DFT results

[DFT (PBEsol)] ordered Mg1.5Zn1.5WN4 in Pm, #6: lattice constant a = 5.267 Å, cell parameter along the b axis = 6.622 Å, unit-cell parameter c = 5.725 Å, density ρ = 6.226 g cm⁻³, average nearest-neighbour interatomic distance = 1.938 Å, angle β between the conventional lattice vectors a and c = 90.02 °